{"formula": "Cs1 Ga2 H8 Na1", "sg": "R-3", "xc": "r2SCAN shifted to the HSE06 gap", "onset of direct absorption at 1 per μm [eV]": 6.44, "calculated onset above band gap [eV]": 0.21, "onset of direct absorption at 10 per μm [eV]": 6.61, "direct absorption at 589 nm [per μm]": 0.00, "efficiency of an ideal solar cell 0.5 μm thick by direct absorption [%]": 0.0}
{"formula": "Ba1 Be2 H8 K2", "sg": "R-3m", "xc": "r2SCAN shifted to the HSE06 gap", "onset of direct absorption at 1 per μm [eV]": 5.46, "calculated onset above band gap [eV]": 0.33, "onset of direct absorption at 10 per μm [eV]": 5.49, "direct absorption at 589 nm [per μm]": 0.00, "efficiency of an ideal solar cell 0.5 μm thick by direct absorption [%]": 0.0}
{"formula": "Mn1 O6 P2", "sg": "C2/c", "xc": "r2SCAN+U shifted to the HSE06 gap", "onset of direct absorption at 1 per μm [eV]": 6.39, "calculated onset above band gap [eV]": 0.64, "onset of direct absorption at 10 per μm [eV]": 8.31, "direct absorption at 589 nm [per μm]": 0.00, "efficiency of an ideal solar cell 0.5 μm thick by direct absorption [%]": 0.0}
{"formula": "Al2 Ge1 O6 Pb1", "sg": "C2/c", "xc": "r2SCAN shifted to the HSE06 gap", "onset of direct absorption at 1 per μm [eV]": 5.18, "calculated onset above band gap [eV]": 0.07, "onset of direct absorption at 10 per μm [eV]": 5.55, "direct absorption at 589 nm [per μm]": 0.00, "efficiency of an ideal solar cell 0.5 μm thick by direct absorption [%]": 0.0}